Relaxed structures from a DFT study of an ordered monolayer of the silanetriol C4H12O3Si (O-H* + R-Si(OH)3 → O-Si(OH)2R* + H2O, R = butyl) on hydroxylated rutile SnO2(110), with 4.7 terminal OH and 4.7 bridging OH per nm²

They can include metastable forms, forms that only their symmetry keeps from distorting, and reference structures, such as a clean host or a free molecule. Many lattices were held, and may come from another functional. Learned potentials proposed many of the starting structures, and made any amorphous part.

A slab (8 C, 28 H, 40 O, 2 Si and 16 Sn atoms), relaxed in rev-vdW-DF2 with the first 30 atoms held:
94
Lattice="5.2423 3.6658 0 -3.8451 5.4987 0 0 0 42" pbc="T T F"
H -3.019 5.641 1
H -0.397 7.474 1
O -0.925 6.793 1.441
O 1.696 8.625 1.441
H 0.099 5.422 1.69
H 2.72 7.255 1.69
O 0.629 4.676 2.104
O 3.25 6.509 2.104
O 0.581 1.953 3.238
O 3.203 3.786 3.238
Sn -1.187 7.276 3.388
Sn 1.435 9.109 3.388
Sn -0.587 3.626 3.462
Sn 2.034 5.459 3.462
O -1.748 5.299 3.633
O 0.874 7.132 3.633
O 0.795 4.442 4.742
O 3.417 6.274 4.742
O -0.051 0.072 5.446
O 2.571 1.905 5.446
O -1.353 4.724 6.71
Sn -2.531 6.41 6.744
O 1.268 6.557 6.71
Sn 0.09 8.243 6.744
Sn -1.915 2.737 6.799
Sn 0.706 4.57 6.799
O 0.138 2.592 6.854
O 2.76 4.425 6.854
O -3.81 5.448 8.051
O -1.189 7.281 8.051
O -1.93 2.765 8.869
O 0.684 4.592 8.873
O 0.831 7.174 10.144
Sn -1.216 7.321 10.135
Sn 1.403 9.152 10.136
O 0.57 1.979 10.166
Sn -0.618 3.658 10.206
O 3.185 3.809 10.154
O -1.784 5.347 10.162
Sn 2.015 5.5 10.186
O 0.692 4.608 11.501
O 3.293 6.432 11.53
O -1.174 7.278 12.248
O 1.426 9.096 12.21
O 0.146 2.546 13.415
O 2.787 4.405 13.51
Sn -2.525 6.384 13.523
Sn 0.728 4.541 13.554
O -1.347 4.718 13.624
Sn 0.108 8.224 13.551
Sn -1.895 2.714 13.658
O 1.278 6.54 13.717
O 5.217 3.698 14.849
O 2.585 1.892 14.957
O 0.763 4.256 15.551
O -1.621 2.67 15.717
H -0.136 3.938 15.808
H -3.523 5.092 15.773
H -0.062 2.072 16.283
H 1.208 5.161 16.504
Si 2.276 2.007 16.642
O 0.68 1.82 16.882
O -3.036 4.588 16.968
H 3.939 3.814 17.06
Si 2.799 6.709 17.107
H -2.3 5.235 17.244
O 1.438 5.826 17.287
O -1.061 6.086 17.324
H -0.069 6.009 17.494
C 3.112 3.349 17.612
H 2.354 4.124 17.763
H -0.523 3.702 18.492
C -1.37 3.005 18.631
H -0.911 2.011 18.739
C 3.57 2.892 19.012
H 0.368 7.499 18.958
H 4.207 3.687 19.448
H 1.734 1.857 19.525
H -2.596 4.383 19.801
C -2.145 3.378 19.906
C 2.402 2.624 19.962
H 1.791 3.543 20.049
H 2.253 6.343 20.052
H -0.429 4.077 21.015
C -1.263 3.364 21.156
C 2.862 2.172 21.346
H -0.796 2.365 21.261
H -0.41 6.729 21.282
H 3.518 2.926 21.814
H 2.01 2 22.023
H -2.497 4.715 22.341
C -2.039 3.715 22.424
H 2.39 6.658 22.602
H -1.389 3.716 23.312

A slab (8 C, 28 H, 40 O, 2 Si and 16 Sn atoms), relaxed in rev-vdW-DF2 with the first 30 atoms held:
94
Lattice="-6.4663 3.6658 0 -5.2423 -3.6658 0 0 0 42" pbc="T T F"
H -10.882 0.142 1
H -8.261 1.975 1
O -8.788 1.294 1.441
O -6.167 3.127 1.441
H -7.765 -0.077 1.69
H -5.144 1.756 1.69
O -7.235 -0.822 2.104
O -4.614 1.011 2.104
O -4.661 -1.713 3.238
O -2.04 0.12 3.238
Sn -9.05 1.777 3.388
Sn -6.429 3.61 3.388
Sn -5.829 -0.04 3.462
Sn -3.208 1.793 3.462
O -9.611 -0.2 3.633
O -6.99 1.633 3.633
O -7.068 -1.057 4.742
O -4.447 0.776 4.742
O -5.293 -3.594 5.446
O -2.672 -1.761 5.446
O -9.216 -0.775 6.71
Sn -10.395 0.911 6.744
O -6.595 1.058 6.71
Sn -7.773 2.744 6.744
Sn -7.157 -0.928 6.799
Sn -4.536 0.904 6.799
O -5.104 -1.074 6.854
O -2.483 0.759 6.854
O -9.052 1.782 8.051
O -6.431 3.615 8.051
O -7.224 -0.844 8.878
O -4.588 0.987 8.871
Sn -5.265 -3.641 10.132
Sn -2.639 -1.807 10.121
O -4.699 -1.666 10.063
O -2.072 0.179 10.059
O -9.677 -0.13 10.238
Sn -5.86 0.026 10.189
O -7.044 1.709 10.241
Sn -3.26 1.848 10.219
O -7.119 -0.954 11.508
O -4.516 0.843 11.551
O -5.378 -3.509 12.24
O -2.723 -1.68 12.179
O -9.299 -0.713 13.298
Sn -3.985 -2.681 13.495
Sn -1.379 -0.864 13.547
O -6.628 1.146 13.491
Sn -7.226 -0.832 13.554
O -2.507 0.847 13.729
Sn -4.586 1.006 13.704
O -5.181 -0.996 13.84
O -9.098 1.765 14.798
O -6.408 3.597 14.929
H -8.315 0.516 15.423
O -7.816 -0.371 15.556
H -8.515 -1.092 15.777
O -4.402 1.424 15.751
H -3.375 -1.216 15.932
Si -0.234 0.087 16.609
O -6.531 -2.351 16.74
O -3.635 -0.914 16.864
H -6.3 -1.43 17.052
O -7.489 2.368 17.069
H -2.014 -1.185 17.167
Si -4.362 0.527 17.153
H -9.568 0.577 17.298
H -6.609 0.84 17.412
O -5.924 0.14 17.578
C -10.471 0.139 17.735
H -4.994 2.755 17.942
H -8.284 -1.486 18.559
C -3.478 1.177 18.694
H -2.605 0.51 18.807
H -4.897 -1.923 18.949
C -4.334 -2.861 19.088
H -2.547 -1.707 19.472
H -11.471 0.135 19.66
H -8.839 0.244 19.828
C -9.539 1.092 19.914
H -5.145 1.842 19.947
C -4.316 1.112 19.983
H -4.809 0.127 20.061
H -8.229 -1.326 21.178
C -3.482 1.354 21.245
H -2.665 0.61 21.284
C -3.379 -2.311 21.386
H -4.115 -1.501 21.5
H -10.269 0.458 21.864
H -8.94 1.639 21.948
C -4.314 1.277 22.526
H -5.149 1.996 22.499
H -4.751 0.275 22.659
H -3.709 1.5 23.418

A slab (8 C, 28 H, 40 O, 2 Si and 16 Sn atoms), relaxed in rev-vdW-DF2 with the first 30 atoms held:
94
Lattice="5.2423 3.6658 0 -3.8451 5.4987 0 0 0 42" pbc="T T F"
H -3.019 5.641 1
H -0.397 7.474 1
O -0.925 6.793 1.441
O 1.696 8.625 1.441
H 0.099 5.422 1.69
H 2.72 7.255 1.69
O 0.629 4.676 2.104
O 3.25 6.509 2.104
O 0.581 1.953 3.238
O 3.203 3.786 3.238
Sn -1.187 7.276 3.388
Sn 1.435 9.109 3.388
Sn -0.587 3.626 3.462
Sn 2.034 5.459 3.462
O -1.748 5.299 3.633
O 0.874 7.132 3.633
O 0.795 4.442 4.742
O 3.417 6.274 4.742
O -0.051 0.072 5.446
O 2.571 1.905 5.446
O -1.353 4.724 6.71
Sn -2.531 6.41 6.744
O 1.268 6.557 6.71
Sn 0.09 8.243 6.744
Sn -1.915 2.737 6.799
Sn 0.706 4.57 6.799
O 0.138 2.592 6.854
O 2.76 4.425 6.854
O -3.81 5.448 8.051
O -1.189 7.281 8.051
O 0.66 4.636 8.881
O 3.276 6.474 8.875
Sn -0.009 0.014 10.119
Sn 2.607 1.854 10.123
O 0.553 1.999 10.089
O 3.175 3.834 10.092
Sn -0.635 3.673 10.211
O -1.797 5.371 10.223
Sn 2.005 5.522 10.215
O 0.815 7.198 10.219
O 0.72 4.542 11.514
O 3.334 6.391 11.565
O -0.056 0.101 12.189
O 2.553 1.951 12.22
Sn 1.277 0.978 13.498
Sn 3.925 2.816 13.502
O -1.411 4.791 13.508
O 1.213 6.613 13.453
Sn 0.65 4.634 13.567
O 0.092 2.636 13.69
O 2.71 4.464 13.726
Sn 3.253 6.475 13.75
O 0.013 0.013 14.845
O -1.127 7.316 14.872
O 0.537 4.641 15.635
H -0.372 0.591 15.728
O 3.007 6.679 15.763
H -0.35 4.903 16.046
H 0.902 3.744 16.138
H -2.385 5.119 16.265
Si -1.275 7.211 16.568
O -1.671 5.606 16.737
O -0.608 1.233 16.848
O 1.362 2.731 16.927
H 0.247 1.834 16.965
Si 3.36 5.945 17.199
H 0.712 8.359 17.516
H 0.824 6.578 17.592
H 1.932 4.149 17.652
C 0.15 7.436 17.71
O 2.203 5.059 17.939
H -0.437 4.037 18.213
C -1.272 3.408 18.556
H -2.077 4.11 18.83
C -0.388 7.46 19.165
H 2.751 2.801 19.298
H -0.958 6.534 19.373
H -0.034 1.891 19.522
C -0.828 2.613 19.796
H 1.326 8.502 19.958
H 1.421 6.735 20.097
H 3.571 5.673 20.178
C 0.736 7.596 20.195
H 0.563 4.095 20.531
C -0.304 3.522 20.911
H -1.081 4.269 21.161
C 0.212 7.689 21.627
H 3.39 3.06 21.749
H 0.857 1.986 21.935
H -0.361 6.786 21.899
C 0.088 2.742 22.165
H 1.036 7.794 22.351
H -0.782 2.211 22.587
H 0.493 3.402 22.948

A slab (8 C, 32 H, 58 O, 2 Si and 24 Sn atoms), relaxed in rev-vdW-DF2 with the first 45 atoms held:
124
Lattice="-9.0874 1.8329 0 1.2239 -7.3316 0 0 0 42" pbc="T T F"
H -7.037 -5.356 1
H -4.416 -3.524 1
H -1.795 -1.691 1
O -4.943 -4.205 1.441
O -2.322 -2.372 1.441
O -8.788 1.294 1.441
H -3.92 -5.576 1.69
H -1.299 -3.743 1.69
H -7.765 -0.077 1.69
O -3.39 -6.321 2.104
O -0.769 -4.488 2.104
O -7.235 -0.822 2.104
O -7.282 -3.546 3.238
O -4.661 -1.713 3.238
O -2.04 0.12 3.238
Sn -5.205 -3.722 3.388
Sn -2.584 -1.889 3.388
Sn -9.05 1.777 3.388
Sn -1.984 -5.538 3.462
Sn -8.45 -1.872 3.462
Sn -5.829 -0.04 3.462
O -5.766 -5.699 3.633
O -3.145 -3.866 3.633
O -0.524 -2.033 3.633
O -0.602 -4.723 4.742
O -7.068 -1.057 4.742
O -4.447 0.776 4.742
O 1.173 -7.26 5.446
O -5.293 -3.594 5.446
O -2.672 -1.761 5.446
Sn -6.549 -4.588 6.744
O -2.75 -4.44 6.71
Sn -3.928 -2.755 6.744
O -0.129 -2.607 6.71
Sn -1.307 -0.922 6.744
O -6.595 1.058 6.71
Sn -0.691 -4.594 6.799
Sn -7.157 -0.928 6.799
Sn -4.536 0.904 6.799
O -1.259 -6.572 6.854
O -7.725 -2.907 6.854
O -5.104 -1.074 6.854
O -5.207 -3.717 8.051
O -2.586 -1.884 8.051
O -9.052 1.782 8.051
O -3.354 -6.356 8.878
O -0.743 -4.518 8.88
O -7.205 -0.87 8.878
Sn 1.211 -7.314 10.135
Sn -5.261 -3.652 10.118
O -7.315 -3.502 10.082
Sn -2.628 -1.813 10.114
O -4.689 -1.67 10.104
O -2.066 0.173 10.09
O -5.822 -5.634 10.217
Sn -2.014 -5.472 10.222
O -3.206 -3.794 10.229
Sn 0.595 -3.655 10.223
O -0.572 -1.962 10.208
Sn -5.866 0.013 10.2
O -7.143 -0.952 11.532
O -4.524 0.891 11.524
O -0.677 -4.602 11.562
O 1.152 -7.234 12.23
O -5.349 -3.588 12.208
O -2.659 -1.731 12.184
O -2.782 -4.371 13.42
Sn -3.967 -2.722 13.43
O -0.159 -2.522 13.525
Sn -1.357 -0.855 13.517
O -6.651 1.099 13.467
Sn -3.361 -6.351 13.609
Sn -6.587 -4.563 13.553
O -5.099 -1.031 13.588
Sn -7.175 -0.898 13.628
O -1.291 -6.505 13.736
Sn -0.744 -4.496 13.716
O -7.767 -2.901 13.675
O -2.653 -1.888 14.809
O 1.186 -7.314 14.918
O -5.184 -3.721 14.9
H -4.654 -4.422 15.386
H -3.231 -1.437 15.505
O -3.593 -5.987 15.609
H -8.916 1.185 15.637
O -7.012 -0.931 15.655
O -0.744 -4.279 15.768
H -7.676 -1.573 15.987
H -5.42 -1.296 16.224
H -0.932 -6.012 16.471
O -4.476 -1.158 16.567
O -0.694 -1.729 16.827
Si -4.216 0.484 16.87
O -2.546 0.496 16.869
Si -1.213 -3.314 17.037
H -1.35 -1.012 17.02
H -3.459 -2.639 17.136
O -2.83 -3.36 17.362
H -7.973 -3.403 17.572
H -7.379 -1.836 18.148
H -6.079 1.036 18.277
C -8.041 -2.683 18.412
C -5.003 0.917 18.494
H -6.331 -4.86 18.638
C -0.4 -4.036 18.558
H -3.427 -5.422 18.822
H -1.029 -4.884 18.886
H -5.407 -3.392 19.012
H -2.785 -0.726 19.127
H -5.279 -1.094 19.269
C -6.178 -4.079 19.401
H -0.478 -3.275 19.358
C -4.822 -0.144 19.598
C -7.495 -3.361 19.671
H 0.845 -5.924 20.035
C -3.371 -0.41 20.008
H -5.771 -4.564 20.302
H -2.911 0.534 20.355
H -7.377 -2.611 20.474
H -5.392 0.173 20.493
H -3.667 -2.44 20.743
C -3.256 -1.479 21.094
H -2.207 -1.65 21.383
H -3.811 -1.189 22.001

A slab (8 C, 32 H, 58 O, 2 Si and 24 Sn atoms), relaxed in rev-vdW-DF2 with the first 45 atoms held:
124
Lattice="7.8635 5.4987 0 -3.8451 5.4987 0 0 0 42" pbc="T T F"
H -3.019 5.641 1
H -0.397 7.474 1
H 2.224 9.307 1
O -0.925 6.793 1.441
O 1.696 8.625 1.441
O 4.318 10.458 1.441
H 0.099 5.422 1.69
H 2.72 7.255 1.69
H 5.341 9.088 1.69
O 0.629 4.676 2.104
O 3.25 6.509 2.104
O 5.871 8.342 2.104
O 0.581 1.953 3.238
O 3.203 3.786 3.238
O 5.824 5.619 3.238
Sn -1.187 7.276 3.388
Sn 1.434 9.109 3.388
Sn 4.056 10.941 3.388
Sn -0.587 3.626 3.462
Sn 2.034 5.459 3.462
Sn 4.655 7.292 3.462
O -1.748 5.299 3.633
O 0.873 7.132 3.633
O 3.495 8.965 3.633
O 0.795 4.442 4.742
O 3.417 6.274 4.742
O 6.038 8.107 4.742
O -0.051 0.072 5.446
O 2.571 1.905 5.446
O 5.192 3.737 5.446
O -1.353 4.724 6.71
Sn -2.531 6.41 6.744
O 1.268 6.557 6.71
Sn 0.09 8.243 6.744
O 3.89 8.39 6.71
Sn 2.711 10.076 6.744
Sn -1.915 2.737 6.799
Sn 0.706 4.57 6.799
Sn 3.328 6.403 6.799
O 0.138 2.592 6.854
O 2.76 4.425 6.854
O 5.381 6.258 6.854
O -3.81 5.448 8.051
O -1.189 7.281 8.051
O 1.433 9.114 8.051
O 0.648 4.65 8.873
O 3.274 6.485 8.873
O 5.891 8.315 8.872
Sn -0.017 0.024 10.131
Sn 2.603 1.857 10.134
O 0.549 2.002 10.071
Sn 5.224 3.69 10.123
O 3.171 3.837 10.067
O 5.79 5.671 10.073
Sn -0.631 3.68 10.201
O -1.804 5.372 10.237
Sn 1.999 5.52 10.195
O 0.816 7.204 10.239
Sn 4.614 7.354 10.205
O 3.434 9.038 10.232
O 0.746 4.52 11.506
O 3.351 6.375 11.531
O 5.961 8.2 11.525
O 2.521 1.989 12.227
O 5.138 3.816 12.208
O 7.764 5.638 12.218
O -1.401 4.818 13.353
O 1.181 6.615 13.406
O 3.842 8.471 13.392
Sn 1.282 0.979 13.535
Sn 3.894 2.816 13.526
Sn 6.504 4.651 13.496
O 0.06 2.601 13.629
Sn -1.982 2.838 13.631
Sn 0.668 4.613 13.576
Sn 3.256 6.5 13.628
O 2.75 4.509 13.715
O 5.339 6.328 13.838
O 2.591 1.931 14.912
O 1.454 9.132 14.892
O 4.057 10.914 14.905
H 2.004 8.376 15.319
H -3.246 4.706 15.374
O -2.098 3.392 15.626
O 0.488 4.529 15.579
O 2.907 7.009 15.59
H -0.411 4.133 15.727
H 2.141 6.553 16.016
H 6.747 6.258 16.271
H 0.424 5.782 16.435
Si -1.04 7.45 16.642
H 3.56 4.294 16.717
O 0.4 6.701 16.879
O 6.792 6.848 17.05
H 3.726 7.514 16.989
H 0.635 1.275 17.221
O -2.249 6.512 17.199
Si 5.832 8.212 17.169
C 2.94 3.651 17.369
H 1.94 4.11 17.401
O 4.312 7.921 17.678
H -0.289 4.256 18.018
C -1.18 3.761 18.444
H -1.864 4.58 18.723
H 0.705 8.63 18.749
C 3.55 3.599 18.786
H 4.297 5.625 18.77
H -0.06 2.152 19.405
H 2.931 2.95 19.435
C 3.661 4.99 19.411
H 2.665 5.472 19.415
C -0.756 2.961 19.691
H -1.635 2.462 20.139
H 0.757 4.389 20.266
C -0.08 3.846 20.741
H 5.239 4.514 20.837
C 4.23 4.958 20.828
H -0.794 4.62 21.078
H 4.305 5.971 21.252
H 3.595 4.357 21.5
H 1.174 2.295 21.622
C 0.434 3.049 21.939
H -0.388 2.514 22.442
H 0.917 3.7 22.683

A slab (8 C, 32 H, 58 O, 2 Si and 24 Sn atoms), relaxed in rev-vdW-DF2 with the first 45 atoms held:
124
Lattice="-9.0874 1.8329 0 1.2239 -7.3316 0 0 0 42" pbc="T T F"
H -7.037 -5.356 1
H -4.416 -3.524 1
H -1.795 -1.691 1
O -4.943 -4.205 1.441
O -2.322 -2.372 1.441
O -8.788 1.294 1.441
H -3.92 -5.576 1.69
H -1.299 -3.743 1.69
H -7.765 -0.077 1.69
O -3.39 -6.321 2.104
O -0.769 -4.488 2.104
O -7.235 -0.822 2.104
O -7.282 -3.546 3.238
O -4.661 -1.713 3.238
O -2.04 0.12 3.238
Sn -5.205 -3.722 3.388
Sn -2.584 -1.889 3.388
Sn -9.05 1.777 3.388
Sn -1.984 -5.538 3.462
Sn -8.45 -1.872 3.462
Sn -5.829 -0.04 3.462
O -5.766 -5.699 3.633
O -3.145 -3.866 3.633
O -0.524 -2.033 3.633
O -0.602 -4.723 4.742
O -7.068 -1.057 4.742
O -4.447 0.776 4.742
O 1.173 -7.26 5.446
O -5.293 -3.594 5.446
O -2.672 -1.761 5.446
Sn -6.549 -4.588 6.744
O -2.75 -4.44 6.71
Sn -3.928 -2.755 6.744
O -0.129 -2.607 6.71
Sn -1.307 -0.922 6.744
O -6.595 1.058 6.71
Sn -0.691 -4.594 6.799
Sn -7.157 -0.928 6.799
Sn -4.536 0.904 6.799
O -1.259 -6.572 6.854
O -7.725 -2.907 6.854
O -5.104 -1.074 6.854
O -5.207 -3.717 8.051
O -2.586 -1.884 8.051
O -9.052 1.782 8.051
O -3.354 -6.356 8.877
O -0.741 -4.522 8.879
O -7.204 -0.872 8.877
Sn 1.209 -7.317 10.135
Sn -5.26 -3.652 10.117
O -7.314 -3.504 10.09
Sn -2.628 -1.814 10.119
O -4.688 -1.669 10.108
O -2.069 0.172 10.091
O -5.822 -5.635 10.216
Sn -2.014 -5.472 10.219
O -3.205 -3.794 10.227
Sn 0.595 -3.656 10.221
O -0.574 -1.965 10.202
Sn -5.867 0.014 10.198
O -7.146 -0.948 11.528
O -4.528 0.897 11.522
O -0.682 -4.6 11.559
O 1.144 -7.249 12.226
O -5.335 -3.597 12.206
O -2.658 -1.736 12.195
O -2.773 -4.372 13.437
Sn -3.967 -2.726 13.443
Sn -6.591 -4.569 13.534
O -0.16 -2.523 13.531
Sn -1.363 -0.86 13.536
O -6.654 1.091 13.468
Sn -3.361 -6.353 13.605
O -7.762 -2.902 13.635
O -5.096 -1.032 13.581
Sn -7.173 -0.901 13.622
O -1.295 -6.507 13.738
Sn -0.735 -4.5 13.712
O -2.668 -1.902 14.841
O 1.183 -7.294 14.902
O -5.191 -3.739 14.898
H -4.667 -4.466 15.356
H -3.258 -1.461 15.542
O -3.625 -5.977 15.603
O -7.012 -1.01 15.651
H -8.96 1.217 15.655
O -0.651 -4.273 15.767
H -7.624 -1.73 15.918
H -5.431 -1.313 16.24
H -0.951 -6.019 16.47
O -4.494 -1.155 16.589
O -0.63 -1.636 16.772
O -2.579 0.477 16.822
Si -4.247 0.489 16.865
H -1.363 -0.994 16.959
Si -0.923 -3.268 17.06
H -3.192 -2.852 17.302
H 0.936 -5.677 17.639
O -2.466 -3.414 17.639
H -7.861 -1.346 18.168
H -4.809 -5.997 18.276
C 0.301 -3.741 18.398
C -5 1.004 18.488
C 0.629 -5.226 18.602
H -0.28 -5.771 18.909
H -3.242 -5.432 18.852
H -8.246 1.614 18.966
H -3.045 -0.908 19.076
H -6.4 -3.239 19.247
H -5.583 -0.976 19.175
H -0.077 -3.299 19.341
C -7.351 -3.661 19.623
C -5.008 -0.11 19.551
C -7.185 -5.156 19.902
C -3.613 -0.585 19.967
H -0.228 -0.072 20.374
H -5.547 0.246 20.449
H -3.051 0.268 20.393
H -4.175 -2.611 20.539
H -6.334 -5.358 20.57
H -7.573 -3.125 20.564
C -3.656 -1.738 20.969
H -2.643 -2.063 21.254
H -4.191 -1.449 21.888

A slab (12 H, 54 O and 24 Sn atoms), relaxed in rev-vdW-DF2 with the first 45 atoms held:
90
Lattice="-9.0874 1.8329 0 1.2239 -7.3316 0 0 0 42" pbc="T T F"
H -7.037 -5.356 1
H -4.416 -3.524 1
H -1.795 -1.691 1
O -4.943 -4.205 1.441
O -2.322 -2.372 1.441
O -8.788 1.294 1.441
H -3.92 -5.576 1.69
H -1.299 -3.743 1.69
H -7.765 -0.077 1.69
O -3.39 -6.321 2.104
O -0.769 -4.488 2.104
O -7.235 -0.822 2.104
O -7.282 -3.546 3.238
O -4.661 -1.713 3.238
O -2.04 0.12 3.238
Sn -5.205 -3.722 3.388
Sn -2.584 -1.889 3.388
Sn -9.05 1.777 3.388
Sn -1.984 -5.538 3.462
Sn -8.45 -1.872 3.462
Sn -5.829 -0.04 3.462
O -5.766 -5.699 3.633
O -3.145 -3.866 3.633
O -0.524 -2.033 3.633
O -0.602 -4.723 4.742
O -7.068 -1.057 4.742
O -4.447 0.776 4.742
O 1.173 -7.26 5.446
O -5.293 -3.594 5.446
O -2.672 -1.761 5.446
Sn -6.549 -4.588 6.744
O -2.75 -4.44 6.71
Sn -3.928 -2.755 6.744
O -0.129 -2.607 6.71
Sn -1.307 -0.922 6.744
O -6.595 1.058 6.71
Sn -0.691 -4.594 6.799
Sn -7.157 -0.928 6.799
Sn -4.536 0.904 6.799
O -1.259 -6.572 6.854
O -7.725 -2.907 6.854
O -5.104 -1.074 6.854
O -5.207 -3.717 8.051
O -2.586 -1.884 8.051
O -9.052 1.782 8.051
O -3.365 -6.341 8.874
O -0.748 -4.511 8.878
O -7.221 -0.849 8.874
Sn 1.205 -7.305 10.126
Sn -5.262 -3.638 10.126
O -7.315 -3.493 10.058
Sn -2.638 -1.813 10.129
O -4.691 -1.659 10.065
O -2.074 0.166 10.066
O -5.824 -5.623 10.232
Sn -2.017 -5.478 10.21
O -3.204 -3.794 10.245
Sn 0.593 -3.65 10.217
O -0.581 -1.958 10.243
Sn -5.87 0.023 10.19
O -0.663 -4.646 11.544
O -7.115 -0.975 11.515
O -4.506 0.862 11.522
O 1.108 -7.153 12.208
O -5.351 -3.511 12.212
O -2.738 -1.685 12.222
O -0.21 -2.531 13.325
O -6.663 1.143 13.312
O -2.794 -4.338 13.432
Sn -6.599 -4.515 13.526
Sn -3.993 -2.684 13.511
Sn -1.347 -0.848 13.497
Sn -3.384 -6.325 13.599
Sn -7.232 -0.828 13.596
Sn -0.737 -4.512 13.667
O -7.736 -2.833 13.708
O -1.318 -6.527 13.757
O -5.157 -1.008 13.793
O -5.188 -3.735 14.911
O -2.612 -1.846 14.908
O -9.043 1.755 14.895
H -4.644 -4.502 15.319
H -8.5 0.977 15.302
O -3.705 -5.893 15.585
H -3.008 -1.249 15.576
O -7.534 -0.331 15.568
O -0.645 -4.252 15.656
H -8.114 -1.02 15.972
H -5.562 0.784 15.959
H -1.45 -4.589 16.097
